Calculated properties

Within r2SCAN+rVV10, the band of the bend of OH bonded to Si (mixed with the Si-O stretch of OH bonded to Si; motion of the slab's own bonds; the higher in wavenumber of 2 such; one mode per cell) at the reacting site before the step O-SiMe3* + [AlMe2(OiPr)]2 → O-Al2Me3(OiPr)2* + SiMe4 (earlier: SiMe3(NMe2) binds at O-H and loses NMe2 as HNMe2) on hydroxylated α-cristobalite SiO2(101) (single silanols, 4.9 OH/nm²) (1.6 nm² cell) (remark: not checked against measurements) is found to have an infrared intensity (per cell, field normal to the surface) of 0.4 km/mol.
nickel interstitial in amorphous Hf2Si2O5N2 (charge +2, Fermi level at mid-gap, mean over cells' lowest sites) was studied in r2SCAN+rVV10 on r2SCAN geometries (remark: not checked against measurements; a learned potential made the glass), where its solution energy (against bulk Ni) equals 1.27 eV and its solution energy (against a free Ni atom) equals -3.58 eV.